Simulation summary

Q: What does DFT (PBEsol) give for the band of the umbrella of CH3 bonded to N (2 modes per cell) at the reacting site before the step O-H* + (O)2Hf(NEtMe)2* → (O)3Hf(NEtMe)* + HNEtMe (earlier: Hf(NEtMe)4 binds at O-H and loses NEtMe as HNEtMe, then the grafted group loses NEtMe as HNEtMe to another O-H) on amorphous SiO2 with 4.1 OH per nm² (1.5 nm² cell) (remark: not checked against measurements; one small patch, and a learned potential made the glass)?
A: The infrared intensity per cell for polarization perpendicular to the surface is 1.0 km/mol.

Task: estimate the DFT (PBEsol) result for the band of the N-H stretch of hydrogen-bonded NH2 bonded to Hf and Si (the higher in wavenumber of 2 such; one mode per cell) at the reacting site after the step N-HfCl(NH2)2* + NH3 → N-Hf(NH2)3* + HCl (earlier: HfCl4 binds at N-H and loses Cl as HCl, then NH3 replaces the grafted group's Cl with NH2, releasing HCl (twice)) on β-Si3N4(0001) with 6.0 NH2 and 6.0 NH per nm² (1.5 nm² cell) (remark: not checked against measurements; the product may have lower forms; rough, from few k-points).
Answer: absolute IR intensity A per cell (E ∥ surface, both directions summed) 460 km/mol

Q: What does DFT (PBEsol) give for the band of the Si-H stretch of SiH bonded to three Si (one mode per cell) at the reacting site after the step GeH3CH3(g) → GeH2CH3* + H* (at the two atoms of one dimer (bare Si and bare Si)) on silicon (001) (clean, 2x1 reconstruction) (cell covering 2.4 square nanometres) (remark: not checked against measurements; the product may have lower forms)?
A: The infrared intensity per cell for polarization perpendicular to the surface is 10 km/mol.